We ran DFT-PBE on AuGaSe2 [P3m1] (at 2 GPa) (remark: doubtful) and found that its average Fermi velocity is 2.967 10⁵ m/s.